Calculated properties

Formula  Space group  Case  Theory  Remark  Result
chalcopyrite magnesium silicon phosphide  I-42d  -  TASK  -  calculated energy difference ΔEg between the smallest direct and fundamental band gaps in TASK 0.00 eV
K5CuSb2  R-3m  -  DFT (r2SCAN)  -  mass per unit volume 2.92 g/cm^3; energy above the lowest-energy combination of other phases 1 meV/atom; E_coh 2.15 eV atom⁻¹
Cd3LaCa2  Cmmm  -  DFT (r2SCAN)  -  mass per unit volume 5.35 g/cm^3; energy above the lowest-energy combination of other phases 27 meV/atom; E_coh 2.27 eV atom⁻¹; D(EF) 0.68 per eV per atom
Zr5Sb3  P63/mcm  (11-22) surface  r²SCAN+rVV10  -  specific surface energy 1.41 J/m²
CuMn3  C2/m  -  DFT (r2SCAN)  -  calculated band gap Eg 0.00 eV
BiAs3  R-3m  -  DFT (r2SCAN)  -  mass per unit volume 6.63 g/cm^3; energy above the lowest-energy combination of other phases 23 meV/atom; E_coh 2.72 eV atom⁻¹; D(EF) 0.14 per eV per atom
LiTi4O8  Cm  -  DFT (r2SCAN)  the magnetic order is undecided  largest atomic magnetic moment 0.21 Bohr magnetons; saturation magnetic polarisation Js 0.08 T; abs((N_↑ − N_↓)/(N_↑ + N_↓)) at EF 99 %; ferromagnetic stabilization energy relative to the lowest competing magnetic order 8 meV per magnetic atom
CdCoZr  Cmcm  (010) facet  DFT (r2SCAN)  -  H2O adsorption energy (r2SCAN) -0.43 eV; NH3 adsorption energy (r2SCAN) -0.59 eV; H2O adsorption energy minus NH3 adsorption energy with the r2SCAN meta-GGA functional 0.168 eV